Calculated properties

formula  space group  functional  density of states N(E) averaged over approximately EF ± 0.4 eV [states/eV per atom]
ZrTi3Se8  P-4m2  DFT (PBEsol)  0.427